Calculated properties

According to r2SCAN, orthorhombic Zn$_2$Au$_3$Cu in Cmmm has a Fermi-level DOS including spin-orbit effects of 0.26 per eV per atom. At the HSE06 level, orthorhombic Ta$_3$LuO$_9$ in Pnma shows a computed minimum direct band gap of 4.29 eV, a computed band gap including spin-orbit coupling of 4.26 eV and a computed direct gap E$_g$,dir with spin-orbit coupling included of 4.26 eV. According to r2SCAN, monoclinic Ti$_5$ZrN$_6$ in C2/m has an average QTAIM atomic volume of Zr of 10.4 Å³, an average QTAIM atomic volume of Ti of 7.9 Å³ and an average QTAIM atomic volume of N of 11.6 Å³. At the r2SCAN+rVV10 level, monoclinic YBa$_2$NaTe$_4$ in P2/m shows a hole mass along the b-axis of 0.66 mₑ, an effective mass of holes at 6° to the a-axis of 0.75 mₑ and a m* of holes at 6° from the normal to (001) of 1.3 mₑ. At the r2SCAN level, Li2PbP2O7 in R32 shows a m* of holes parallel to the (001) plane of 3.6 mₑ and an effective hole mass along the crystallographic c axis of 2.8 mₑ. According to r2SCAN+rVV10, monoclinic PaYK$_2$Se$_4$ in P2/m has a ρλ along the worst axis of 231 ×10⁻¹⁶ Ω m². At the r2SCAN level, monoclinic Pd$_6$Sr$_2$Sb in C2/m (remark: metallic, and in good metals electrons carry most of the heat) shows a K/μ of 3.40, a compressional wave velocity of 3.97 km/s, a transverse elastic wave velocity v$_t$ of 1.83 km/s, a mean sound speed of 2.06 km/s, a θ$_{Debye}$ of 225 K and a minimum lattice thermal conductivity of 0.57 W m-1 K-1. According to r2SCAN+rVV10, K2TiTeS2 in Cmcm has a computed minimum direct band gap of 0.88 eV and a computed band gap including spin-orbit coupling of 0.85 eV. According to r2SCAN, monoclinic PtRh$_3$Zr$_4$ in Pm has a computed bandgap energy of 0.00 eV. According to r2SCAN, Ag8Sb5As3S16 in P1 has a density-of-states mass of conduction electrons of 2.1 mₑ, a conduction-band effective DOS at 300 K of 7.7e+19 per cm³, a spacing of the two lowest CBs of 0.02 eV, an effective mass of a hole (m*$_h$) of 1.1 mₑ, a hole DOS effective mass of 1.6 mₑ and a valence band effective density of states N$_v$ at 300 K of 5.3e+19 per cm³. According to r2SCAN + spin-orbit coupling, trigonal PbNa$_2$Rb$_3$F$_9$ in P$\bar{3}$m1 has a band gap E$_g$ including spin-orbit coupling (r2SCAN) of 2.07 eV. At the r2SCAN level, trigonal Ga$_2$Pt$_2$YLi in P$\bar{3}$m1 shows a width of the energy range where the principal components of Re ε differ in sign of 0.00 eV and a mean imaginary dielectric constant ε₂ due to interband transitions at wavelengths of 800 to 2500 nm of 29. At the r2SCAN+rVV10 level, Na4PuSb3Te8 in R-3m shows a distance between the nearest antimony and tellurium atoms of 3.09 Å, a distance between the nearest plutonium and tellurium atoms of 3.13 Å and a distance between the nearest sodium and tellurium atoms of 3.19 Å. At the r2SCAN shifted to the HSE06 gap + spin-orbit coupling level, KNa2BiBr6 in R3 shows a photon energy at which the direct absorption coefficient reaches 1 μm⁻¹ of 3.34 eV, a computed absorption onset energy minus bandgap of 0.02 eV, a photon energy at which the direct absorption coefficient reaches 10 μm⁻¹ of 3.36 eV, an α at 589 nm (direct transitions only) of 0.00 per μm and an ideal solar cell efficiency for a 0.5 μm thick absorber with direct absorption only of 2.0 %. At the r2SCAN level, TlCe2CuS4 in Cmcm shows a total magnetic moment per atom of 0.00 μ_B/atom. According to r2SCAN+rVV10, monoclinic SnAuNaTe$_2$ in P2/c has an atomic volume of 30.2 Å^3/atom.